Crystal  Case  Theory  Remark  Trap energy E_T − E_V for the 0/-1 transition, with respect to the a-Si3N4 valence band [eV]
near-interface V_N in a SiO2/Si3N4 stack  d = 3.6 Å from interface 2 into a-Si3N4, local coordination 3 × Si  HISS  one site in one model; the same calculation in HSE06 missed its lab check  3.59